{"formula": "the reaction cyclo[C(C(C)(CH2))CHCC(C)CHCH]* → CH2C(C)C(CHC)CHCHCC* on Ru(10-11)", "xc": "optB88-vdW//rev-vdW-DF2", "remark": "not checked against measurements", "reaction energy (each species adsorbed separately) [eV]": -0.25}
{"formula": "Al,Ti-codoped polar orthorhombic (Pca2_1) ZrO2 with Al on 12.5% and Ti on 6.25% of the cation sites and compensating vacancies on 3.12% of the O sites", "case": "relaxed lattice parameters and positions (zero stress), one Zr26Al4Ti2O62 SQS, no configurational averaging", "xc": "r²SCAN+rVV10", "remark": "not checked against measurements", "lattice constant a [Å]": 5.255, "lattice constant b [Å]": 4.993, "lattice constant c [Å]": 5.072}
{"formula": "wurtzite AlN with Ca on 8.33% of the cation sites and Ti on 8.33% of the cation sites", "case": "(0001) film at -2% biaxial strain, one quasi-random Al40Ca4Ti4N48 cell, single domain", "xc": "DFT (r2SCAN)", "remark": "not checked against measurements", "elastic constant C11 [GPa]": 364, "elastic constant C12 [GPa]": 160, "elastic constant C13 [GPa]": 120, "elastic constant C33 [GPa]": 346, "elastic constant C44 [GPa]": 93}
{"formula": "3-atom molybdenum nucleus on the surface of monolayer WS2", "case": "unreacted with the surface", "xc": "r²SCAN+rVV10", "remark": "this method missed its lab check; the flat form isn't level", "energy of the heaped or upright form less the flat-lying form [eV]": -0.02}
{"formula": "a shorted capacitor of tetragonal (P4mm) BaTiO3 (001) between SrO-ended SrRuO3(001) electrodes", "case": "17 cation planes thick, ending in TiO2, at -3% biaxial strain, cubic perovskite SrRuO3 strained to fit the film, abrupt single-domain model, planes counted from the interface that the polarization points away from", "xc": "r²SCAN+rVV10", "remark": "not checked against measurements", "mean cation Bader charge in cation plane 1 [e]": 2.29, "mean cation Bader charge in cation plane 2 [e]": 1.56, "mean cation Bader charge in cation plane 3 [e]": 2.28, "mean cation Bader charge in cation plane 4 [e]": 1.56, "mean cation Bader charge in cation plane 5 [e]": 2.28, "mean cation Bader charge in cation plane 6 [e]": 1.56}
{"formula": "Sm-substituted m-phase ZrO2 (P21/c) with a Sm cation fraction of 6.25% and a compensating O-vacancy fraction of 1.56%", "case": "relaxed lattice parameters and positions (zero stress), one Zr30Sm2O63 SQS, no configurational averaging", "xc": "hybrid DFT (HSE06)", "remark": "not checked against measurements; 4f levels left out", "calculated band gap (counting any defect levels) [eV]": 5.32}
{"formula": "substitutional Nb–Se vacancy complex, with Nb at the Mo site, in freestanding monolayer 2H-MoSe2", "xc": "hybrid DFT (HSE06)", "most stable charge with Fermi level in mid gap [e]": -1, "highest stable charge [e]": 0.00, "lowest stable charge [e]": -1}
{"formula": "L12 HfIr3", "case": "DFT-r2SCAN optimised crystal structure", "xc": "r²SCAN + Boltzmann transport with a constant mean free path", "remark": "this method missed its lab check", "ordinary weak-field Hall coefficient at 295 K (negative if electron-like) [×10⁻¹⁰ m³/C]": 1.78}